DFT results

Task: estimate the DD-PBE0 on HSE06 geometries result for the tantalum interstitial (Ta_i) in 4H-silicon carbide (P6_3mc) (4H polytype, charge +2, spin 1/2, about Cs symmetry).
Answer: total spin population on the C atoms 0.40 electrons, total spin population on the Si atoms 0.23 electrons and total spin population on the Ta atoms 0.37 electrons

Task: estimate the DD-PBE0 on HSE06 geometries result for W on C's site in C (Fd-3m) (charge +1, spin 1/2, about D2d symmetry).
Answer: total spin population on the C atoms 0.31 electrons and total spin population on the W atoms 0.69 electrons